Simulation summary

Compound  System  Functional  Remark  gas-phase electronic energy component of the Gibbs free energy of activation at 25 °C [kJ/mol]  Implicit-solvent correction to the activation free energy at 25 °C [kJ/mol]  ΔZPE term of the free-energy barrier ΔG‡ at 25 °C [kJ/mol]  Thermal enthalpy correction to ΔG‡ (excluding ZPE) at 25 °C [kJ/mol]  Entropic component of the activation free energy (−TΔS, 25 °C) [kJ/mol]
HF-mediated Al–N bond scission in aqueous [Al(OH)3–NH2]⁻ (cluster model for AlN in alkaline media)  explicit solvation by 3 further H2O, 1 mol dm⁻³ etchant, mechanism in which the metal first coordinates the new ligand  ωB97M-V/SMD//B3LYP-D4  this method missed its lab check; the metal has fewer neighbors than in many solids, so may react far more easily than its film; the metal may hold too few waters; ωB97M-V's barriers on metals are below measured ones  -14.9  38.3  -5.6  2.3  -7.2
Ti-O bond breaking by HCl(aq) in TiO2 modeled as a Ti(OH)F2-OTi(OH)3 cluster  3 additional explicit water molecules, 1 M preassociated etchant, incoming ligand binds to the metal first  ωB97M-V/SMD//B3LYP-D4  this method missed its lab check; the vibrations don't confirm a saddle; the metal has fewer neighbors than in many solids, so may react far more easily than its film; the metal may hold too few waters; ωB97M-V's barriers on metals are below measured ones; forms with a further bridge, which can be much lower, were left out  116.9  -79.8  5.0  -5.3  9.8